rhombohedral LaBiFe2O6 (#146), -1.5% biaxial strain in the (11-20) plane by GGA-PBE → lattice constant c 13.58 Å, density 7.479 g/cm³, mean distance to the nearest neighbour 2.041 Å, shortest distance from O to its first shell of neighbours 1.933 Å, longest distance from O to its first shell of neighbours 2.141 Å, strain normal to the (11-20) plane 1.200 %